Crystal & Symmetry & Case & Functional & Remark & Result \\
\hline
monoclinic HfO$_{2}$ & - & F$_{O}$-Ti$_{Hf}$ pair, charge 0, spin 1/2, on the O site with 3 Hf at a mean 2.08 Å, about C1 symmetry, nucleus: F with 2 Hf at 2.12 to 2.24 Å and 1 Ti at 2.21 Å, part of the defect, 2.21 Å from the atom with the most spin & PBEsol on HSE06 geometries & - & atomic spin population (Voronoi partitioning) 0.022 electrons \\
dissociation of adsorbed CH$_{3}$CH(CH$_{3}$)NCHCNCH(CH$_{3}$)CH$_{3}$ into adsorbed CH$_{3}$CH(CH$_{3}$)NCHCNC(CH$_{3}$)CH$_{3}$ and H on the Co/Si-terminated CoSi$_{2}$(110) surface & - & - & optB88-vdW//rev-vdW-DF2 & not checked against measurements & reaction energy with each species adsorbed separately 0.42 eV \\
regular Si atom (as a self-trapping site) near the interface of SiO2 on the polar faces of 4H-SiC (model 3) & - & depth 2.6 Å in a-SiO$_{2}$ from interface 1 with the Si face (0001) of 4H-SiC, site with 4 O neighbours & HSE06 & one site in one model; shallow levels aren't counted & most stable charge state from the VBM to the CBM of 4H-SiC 0.00 e \\
clean Cu(111) surface & - & Cl atom (bonded to 3 Cu of the surface) of the adsorbed product of the step TaCl5 → TaCl4* + Cl*, at a coverage of 1.14/nm² & r2SCAN ΔSCF on r2SCAN+rVV10 geometries & not checked against measurements; the product may have lower forms & ΔE$_{B}$(Cl 2p3/2) + Φ(adsorbate-free surface), relative to the average over 5 Cl bonded to Ta in gaseous TaCl$_{5}$ -2.83 eV; initial-state part of the Cl 2p3/2 shift (relative to Cl bonded to Ta in gaseous TaCl5, a mean over 5 such atoms, after adding the adsorbate-free surface's work function) -0.22 eV; final-state (screening) part of the Cl 2p3/2 shift (relative to Cl bonded to Ta in gaseous TaCl5, a mean over 5 such atoms, after adding the adsorbate-free surface's work function) -2.61 eV \\
β-Si$_{3}$N$_{4}$(0001) with surface densities of 6.0 NH$_{2}$/nm² and 6.0 NH/nm² & - & etch step (*N)2(*NH)SiF + HF(g) + HF(g) → (*N)(*NH)SiF2 + *NH + HF(g) (HF breaking the Si-N back bond (to *N), with a second HF as the proton's relay), A = 1.50 nm² per surface cell & HSE06-D3(BJ)//r2SCAN+rVV10 & not checked against measurements; a proton is already shared or passed in the adsorbed state & initial-state coadsorption energy E$_{coads}$ for both molecules (negative values indicate binding) -1.58 eV \\
monoanion [Fe(C$_{4}$H$_{4}$O$_{6}$)(OH)(H$_{2}$O)$_{3}$]⁻ in water solution & - & distorted trigonal bipyramidal, quintet, ligand bound by 1 carboxyl O, protonated at alcohol O ×2; ligand, in any protonation state: L-tartrate & ωB97M-V/SMD//B3LYP-D4 with no outer waters & - & orbital energy of the HOMO -8.200 eV; LUMO energy (may be a diffuse state) 0.748 eV; continuum solvation free energy ΔG$_{solv}$ -299.2 kJ/mol; electric dipole moment with respect to the center of mass 3.19 D \\
ScAl & Pm-3m & Sn migration by the vacancy mechanism, on Al's site, paired with a vacancy of Al & RPBE on r2SCAN geometries & not checked against measurements; the whole cell distorts, so it may depend on the cell's size; an upper bound; activation energies built on it missed their lab check & 3D migration barrier 2.37 eV; peak energy of the highest impurity–vacancy exchange step, measured from the most strongly bound impurity–vacancy pair 2.14 eV \\
α-cristobalite SiO$_{2}$(101) surface with 4.9 single silanol groups per nm² & - & band of the Si-O stretch of OH bonded to Hf and Si (one mode per cell) at the reacting site after the step Ta-O-H* + HfCl4 → Ta-O-HfCl3* + HCl (earlier: TaCl5 binds at O-H and loses Cl as HCl, then H2O replaces the grafted group's Cl with OH, releasing HCl (four times)), A$_{cell}$ = 1.6 nm² & PBEsol & the product may have lower forms & mean internuclear distance r of the bonds taking part in the stretch 1.667 Å \\
Si_Hf near the o-phase Hf$_{0.5}$Zr$_{0.5}$O$_{2}$(100)/amorphous SiO$_{2}$ heterointerface & - & site 6.3 Å deep in the orthorhombic Hf$_{0.5}$Zr$_{0.5}$O$_{2}$ layer from interface 1, bound to 7 O atoms & r²SCAN & one site in one model; involves a charge at which the stack's own anions bond to each other; the same calculation in HSE06 missed its lab check & effective correlation energy U for defect charge q = +1 -0.06 eV \\
(0001)-oriented wurtzite-phase ZnO, surface-hydroxylated to 5.6 bridging OH groups/nm² & - & surface Zn atom (bonded to 3 O, and to N of the adsorbate; 1.2 Å below the adsorbate-free surface's top heavy atom; one of 2 alike) beside intact adsorbed SiMe2(NMe2)2, at a coverage of 0.92/nm² & r2SCAN ΔSCF on r2SCAN+rVV10 geometries & its lab check passed, but had no case like this; the slab has an unscreened polarization field; the slab's own field lowers the top's lines by roughly 0.2 eV against the substrate's; its calibration, in a metal, may not carry over; a bond of the surface opens & BE(Zn 2p3/2) relative to E$_{vac}$ of the surface prior to adsorption (single-line experimental calibration) 1024.28 eV \\
4H-SiC & P6$_{3}$mc, hexagonal & S$_{C}$-v$_{Si}$ pair, 4H polytype, charge -2, on the Si site with 4 C at 1.88 to 1.89 Å and the C site with 4 Si at 1.88 to 1.90 Å, atom: C with 3 Si at 1.78 Å, 2.1 Å from the defect & PBEsol ΔSCF on r2SCAN geometries & such values missed their lab check & ΔE$_{B}$(C 1s) relative to the same site in the perfect lattice -2.46 eV; C 1s BE shift referenced to the mean over C sites in the pristine host -2.49 eV \\
GaN(0001), with OH on three in four of the top Ga atoms and H2O on the rest & - & reaction O-H* + InMe3 → O-InMe2* + CH4 (first ligand exchange), 1.05 nm² cell & transition-state theory on RPBE//r2SCAN+rVV10 & r2SCAN+rVV10 missed its lab check on barriers; other bonds change too; the polar slab has an unscreened field & log₁₀ of the rate of crossing the barrier from the gas, per free site, in s⁻¹, at p = 1 Torr and T = 200 °C -7.3; log₁₀ of the rate of crossing the barrier from the gas, per free site, in s⁻¹, at p = 1 Torr and T = 300 °C -6.1; log₁₀ of the rate of crossing the barrier from the gas, per free site, in s⁻¹, at p = 1 Torr and T = 400 °C -5.3 \\